First-principles data

Formula, Symmetry, Theory, States at Fermi level with spin-orbit coupling [per eV per atom]
ScRhAu2, I4/mmm, DFT-r2SCAN, 0.27